Computed values

* orthorhombic Ga₃Al₂AsSb₄ (Imm2), neutral gallium-on-aluminum antisite (Ga_Al) (next to 2 As and 2 Sb), 50-atom cell, from the pure elements: DFT-PBEsol formation energy 0.12 eV
* CuPt-ordered InP₀.₅As₀.₅, neutral indium-on-phosphorus antisite (In_P), 28-atom cell: DFT-PBE (remark: doubtful: the moment doesn't fit the electron count, so bands are partly filled on this k-mesh) calculated gap between filled and empty levels 0.000 eV, calculated widest gap near the Fermi level 0.202 eV
* rhombohedral GaAlO₃(112̄0) (R3c), 7.3 Å film: PET-OMat-S (machine-learned potential) surface energy 1.52 J/m2
* VSeTe (P-3m1): PBE+D3(BJ) largest spin moment on one atom 0.827 μB
* rhombohedral MgCd₃SSe₃(112̄0) (R3m), 6.4 Å film: DFT-PBEsol mean distance to the nearest neighbour 2.527 Å, distance between the film's outermost nuclei 4.697 Å, shortest distance between two atoms 2.460 Å
* Ga-I(010), 3.8 Å film: DFT-PBEsol surface energy 0.74 J/m2 [experiment: Ga (Cmce): mean surface energy 0.767 J/m² (283 to 293 K)]
* orthorhombic Hf₂CN(010) (Pmmn), 6.9 Å film: DFT (r2SCAN) density of states within about 0.2 eV of the Fermi level 0.225 states/eV per atom
* rhombohedral ordered Si₀.₅Ge₀.₂₅Sn₀.₂₅(112̄0) (R3m), 6.2 Å film, hydrogen-capped: PBE+D3 electron affinity 3.16 eV
* rhombohedral ZrTaC₂(101̄0) (R3̄m), 3.7 Å film: DFT-PBEsol density of states within about 0.2 eV of the Fermi level 0.354 states/eV per atom
* AlN (Fm-3m), (001) surface, 12.2 Å film: DFT (r2SCAN) ionization potential 4.92 eV [experiment: AlN (P63mc): ionisation energy 9.5 eV (air-exposed epitaxial film, unchanged after sputter and anneal, synchrotron ARUPS)]
* rhombohedral GeSb₂S₂Te₂ (R3m), nanosheet, 2 layers: r2SCAN+rVV10 (remark: doubtful: so small a gap may close between the k-points) calculated band gap 0.03 eV
* monoclinic ordered Ta₀.₅Nb₀.₅As₂(010) (Cm), 10.1 Å film: hybrid DFT (HSE06) calculated band gap 0.00 eV